Computed values

crystal & system & theory & remark & result \\
\hline
clean molybdenum (110) surface & reaction MoCl5 → MoCl4* + Cl* at a full inhibitor layer of 2,2,6,6-tetramethyl-3,5-heptanedione (enol) (bound by Hthd → C11H19O2* + ½ H2; 1.3 per nm²), 1.54 nm² cell, gas at 10 Pa & transition-state theory on rev-vdW-DF2//r²SCAN+rVV10 & not checked against measurements; an upper limit; with estimated vibrations & decadic logarithm of the reaction probability per incident molecule at 400 °C 0.0 \\
clean (10-10) facet of wurtzite-structure ZnO & ligand transfer O* + COF2 → O-COF* + F*, which hands F to a top Zn atom (originally bonded to 3 O), 1.34 nm² cell & transition-state theory on rev-vdW-DF2//r²SCAN+rVV10 & not checked against measurements & log10 of the rate coefficient in s⁻¹ for crossing the activation barrier from the adsorbed state, 150 °C 10.8; log10 of the rate coefficient in s⁻¹ for crossing the activation barrier from the adsorbed state, 250 °C 11.1; log10 of the rate coefficient in s⁻¹ for crossing the activation barrier from the adsorbed state, 350 °C 11.3 \\
amorphous In-Ga-Zn-O (In:Ga:Zn = 1:1:4) & O atom (bonded to 1 In and 3 Zn; 3.04 Å from the defect) at an O vacancy (charge 0; the missing O was bonded to 4 Zn; nearest metals Zn at 1.7 Å, Zn at 1.8 Å, Zn at 2.0 Å, Zn at 2.1 Å and Zn at 2.8 Å) & LAK on r²SCAN geometries & such values missed their lab check; a learned potential made the glass & nuclear quadrupole coupling constant C_Q of ¹⁷O -3.66 MHz \\
bare Ru(0001) versus methylated amorphous SiO2 (a model of SiOCH), with 2.8 Si-CH3 and 1.4 OH per nm² & initial uptake of (2,4-dimethylpentadienyl)(ethylcyclopentadienyl)ruthenium after the inhibitor aniline (100 Pa; a full layer wherever it stays), precursor at 10 Pa & transition-state theory on r²SCAN+rVV10 (no better than guessing on published processes) & this method missed its lab check on sticking probabilities; first steps on ideal surfaces, not a film's selectivity; one patch of a glass that a learned potential made; the limits are for a further step that takes 1 s or no time; the slab may have a lower form; this approach missed its lab check on selectivity; uptake on Ru(0001) may be too high; uptake on SiOCH is rough & lower bound on the base-10 logarithm of the uptake rate on Ru(0001) relative to SiOCH at 150 °C 11.2; upper limit of the log10 uptake-rate ratio Ru(0001)/SiOCH at 150 °C 12.7 \\